Calculated properties

r2SCAN+rVV10//rev-vdW-DF2 predicts that the surface reaction CHCHCHCHCCH_ads → CHCCHCHCCH_ads + H_ads on single-crystal Mo(111) (remark: not checked against measurements) has an energy of reaction with all species adsorbed separately of -1.14 eV. HSE06 gives β-MgAgSb (cell and coordinates from the r²SCAN meta-GGA) a G/A (ballistic) across (001) of 0.0954 ×10¹⁵ S/m², a G/A (ballistic) across (100) of 0.100 ×10¹⁵ S/m², a G/A (ballistic) across (110) of 0.110 ×10¹⁵ S/m², a G/A (ballistic) across (101) of 0.107 ×10¹⁵ S/m² and a G/A (ballistic) across (111) of 0.112 ×10¹⁵ S/m². transition-state theory on optB88-vdW//r2SCAN+rVV10 gives trichloro(cyclopentadienyl)hafnium adsorbed on a full inhibitor layer of acetic acid (bound by AcOH + NH2* → C2H3O2* + NH3; 4.3 per nm²), less one molecule per cell, on amorphous Si3N4 with surface densities of 4.3 NH2 and 4.3 NH per nm² (in-plane cell area 1.16 nm²) (remark: not checked against measurements; one patch of a glass that a learned potential made; the slab has a lower form; with estimated vibrations) an Arrhenius activation energy of molecular desorption at 250 °C of 1.50 eV, a log10 of the rate constant for non-dissociative desorption in s⁻¹ at 150 °C of 1.7, a log10 of the rate constant for non-dissociative desorption in s⁻¹ at 250 °C of 5.1 and a log10 of the rate constant for non-dissociative desorption in s⁻¹ at 350 °C of 7.4. r2SCAN-D4//PBE0-D3(BJ) predicts that the gas-phase reaction SiMe3(CH2tBu) → SiMe3 + CH2tBu has a bond dissociation enthalpy (BDE) at 298 K of 333.8 kJ mol⁻¹.